DFT results

According to r²SCAN, Ga-site La in wurtzite gallium nitride (P6$_{3}$mc) (q = +1, 1 unpaired spin) (remark: rough, as its electronic state depends on the k-points; sensitive to a small gap between the defect's levels) has a k$_{stretch}$(La–N) for the nearest N of 6.0 eV/Å², a La–N stretching force constant for the 2nd to 3rd nearest N atoms of 8.1 eV/Å² and a La–N stretching force constant for the 4th nearest N atom of 7.5 eV/Å².